With PET-OMat-S (machine-learned potential), we obtain for the (110) face of ZrPtIn [F-43m] (11.2 Å thick film) a surface energy per unit area of 1.24 J m⁻².

Calculations on a neutral Al interstitial in Ag3Al5 [P2/m] (32-atom cell) with r2SCAN yield a density of states N(E) averaged over approximately EF ± 0.4 eV of 0.275 states/eV per atom.

With PBEsol, we obtain for HfTa2MoC3 [R3m] an elastic stiffness coefficient c33 of 534.2 GPa, an elastic stiffness coefficient c44 of 137.1 GPa, a Poisson's ratio from the Hill-averaged bulk and shear moduli of 0.270, a polycrystalline P-wave velocity of 6.125 km/s, a vt (polycrystal) of 3.437 km/s and a Debye temperature from elastic wave velocities of 495.4 K.

Calculations on a Hg_Zn center in NaZnAsO4 [I-4] (1/5 substitution) with r2SCAN yield a unit-cell edge length a of 4.952 Å, a length of lattice vector c of 8.373 Å, an average nearest-neighbor distance at the 4-coordinate dopant site of 2.248 Å and a ΔV/V (per-atom volumes) of 2.659 %.

With r2SCAN, we obtain for a neutral Ca_In center (10-fold site) in CaCu4In8 [C2/m] (26-atom cell, μi = μi(pure element)) a defect formation enthalpy ΔHf of -0.47 eV.

With MACE-MPA-0 (machine-learned potential), we obtain for a Se_O center (next to 2 Ir) in pyrochlore Y2Ir2O7 (1/28 substitution) a ΔE_sub of 4.03 eV.

With r2SCAN, we obtain for ordered In0.6Ga0.4As0.6P0.2Sb0.2 [Cm] a mixing energy relative to In3Ga2P4Sb and In3Ga2As4Sb in the R3m structure of 9.390 meV per atom.

With PBEsol, we obtain for Pd6AuIn8 [R-3] a density of states N(E) averaged over approximately EF ± 0.4 eV of 0.362 states/eV per atom.

Calculations on a Ni_Co center in SrCo2C2 [I4/mmm] (1/10 substitution) with mBEEF yield a density of states N(E) averaged over approximately EF ± 0.4 eV of 0.278 states/eV per atom.

Calculations on a P_S center (site 2 of 4) in a sheet of ordered Hf0.8Zr0.2S1.6Te0.4 (1/24 substitution) with optPBE-vdW (remark: doubtful) yield a work function φ of 5.61 eV.

Calculations on a neutral Ag-on-Nb antisite in a sheet of TaNbAgS4 (28-atom cell) with PBEsol yield a density of states N(E) averaged over approximately EF ± 0.4 eV of 0.442 states/eV per atom.

Calculations on the (11-20) face of YH2Cl [P6/mmm] (3.8 Å thick film) with PBEsol yield a calculated band gap of 2.57 eV.

With r2SCAN, we obtain for a Mn_Ti center in tetragonal SrTiO3 (1/8 substitution) a unit-cell edge length a of 5.500 Å, a length of lattice vector c of 7.795 Å, an average nearest-neighbor distance at the 6-coordinate dopant site of 1.911 Å and a ΔV/V (per-atom volumes) of -1.065 %.

With TASK, we obtain for the (11-20) face of KRhSe2 [P-3m1] (9.6 Å thick film) an electron affinity χ of 2.71 eV.

Calculations on the (110) face of VNi2Al [P4/mmm] (7.5 Å thick film) with PBEsol yield a nearest-neighbor distance averaged over all atoms of 2.406 Å, a slab thickness between the outermost nuclei of 6.091 Å and a closest atom–atom distance of 2.346 Å.

With r2SCAN, we obtain for the (010) surface of Sc2Ni2Si [C2/c] (7.5 Å film) a calculated band gap of 0.00 eV.